First-principles data

crystal & symmetry & method & formation energy [eV per atom] \\
\hline
PtSiO$_{4}$ & No. 147 & DFT (r2SCAN) & -1.77 \\
nickel molybdenum selenide (Ni$_{2}$MoSe$_{5}$) & No. 156 & r2SCAN+rVV10 & -0.47 \\